Task: estimate the DD-PBE0 on HSE06 geometries result for the point defect $\mathrm{Hf_{Ga}}$ in zinc blende GaAs (F-43m) (charge 0, spin 1/2, about D2 symmetry, nucleus: As with 4 Ga at 2.44 to 2.46 Å, 6.23 Å from the atom with the most spin, mean of 4 alike) (remark: the isotropic part lacks core polarization).
Answer: ⁷⁵As isotropic hyperfine coupling constant a$_{iso}$ 15.1 MHz and b(⁷⁵As) (anisotropic hf term, A∥ = a + 2b) 1.40 MHz